Formula	System	Functional	Remark	Equilibrium charge state for EF = E_VBM of a-Al₂O₃ [e]	Thermodynamically stable charge state for EF at the a-Al₂O₃ CBM [e]
V_O + F near the interface of a-Al₂O₃ on a-SiO₂	a-Al₂O₃ side of interface 1, d = 2.6 Å	hybrid DFT (HSE06)	one site in one model; shallow levels aren't counted; includes a wider rearrangement of the stack	1	-1